First-principles data

Crystal	Space group	Method	Result
RbAgHgSe2	C2/m	r²SCAN+rVV10	electron occupation of the 4p subshell per selenium atom 5.0; Se 4p-band center vs. VBM (occupied states) -2.50 eV
AuSbPo	C2/c	r²SCAN+rVV10	electron occupation of the 6p subshell per polonium atom 4.2; E_F-referenced center of mass of the occupied Po 6p partial DOS -2.93 eV